We ran r2SCAN+rVV10 on InCsO2 (R-3m) and found that its shear modulus G is 48 GPa and its E is 125 GPa.
We ran LDA on Cs3Cu2Br5 (P21/m) and found that its formation energy from the elements is -1.2 eV atom⁻¹.
When hexagonal NiTlF3 (P63/mmc) is calculated with r²SCAN, the formation energy from the elements is -2.1 eV atom⁻¹.
When Fe2Tl7O2Cl8 (I4/mmm) is calculated with r²SCAN, the calculated density is 6.46 g/cm3, the cohesive energy is 3.34 eV atom⁻¹ and the total DOS at the Fermi energy is 0.079 per eV per atom.
When RbAcGeSe4 (P21) is calculated with r2SCAN+rVV10, the magnetic moment is 0.0 μB/atom.
When Mg3CdS4 (Pmn21) is calculated with HSEsol, the volume is 23 Å³/atom.
We ran r2SCAN+U on TcMnI3Br3 (P1) and found that its E(lowest non-FM order) − E(FM) is -14 meV per magnetic atom.
When BeAlBO4 (P21) is calculated with a learned potential, which relaxed it where DFT didn't, the relaxed volume (MLIP only) is 9.34 Å³/atom, the ML-potential formation energy at its own relaxed geometry is -2.916 eV atom⁻¹ and the ML-potential energy above competing phases at the potential's own optimised structure is 213 meV/atom.
When NbZr4SiB2 (I4/mcm) is calculated with r²SCAN, the formation energy from the elements is -0.6 eV atom⁻¹.
We ran GGA-PBE on Co3Nb2MgSb3 (Cc) and found that its volume is 18 Å³/atom.
When MnPbTeO6 (P312) (pair: Mn Te) is calculated with PET-OMATPES, in a cluster expansion on structures that the potential relaxed and DFT didn't, the order–disorder Tc (MLIP cluster expansion) is 2170 K, the complete disordering temperature (MLIP-based cluster expansion) is 2451 K, the antisite fraction at 1000 K from an MLIP-based cluster expansion is 0.0 % and the E_ord (MLIP-CE) is 50 meV/atom.
We ran mBJ on ScRb2SbSe4 (P2/m) and found that its calculated minimum direct gap minus fundamental gap with the modified Becke–Johnson potential is 0.13 eV.